DFT results

## Co2NiSi6 in I4/mmm, biaxial ε_∥ = -1%, (100) plane
DFT-PBE results
c: 15.97 angstrom
crystal density: 4.987 g/cm³
nearest-neighbor distance averaged over all atoms: 2.300 angstrom
shortest Ni–neighbor distance in the first coordination shell: 2.328 angstrom
longest Ni–neighbour distance in the first coordination sphere: 2.341 angstrom
ε_⊥ (normal to the (100) plane): 0.791 %